Computed values

crystal	case	method	theoretical band gap [eV]	observed
(10-10)-oriented wurtzite ZnS surface	t_film = 13.3 Å	HSE06@PBE	3.31	bulk ZnS (2H, P63mc): band gap 3.91 eV (2 K, gap at Gamma)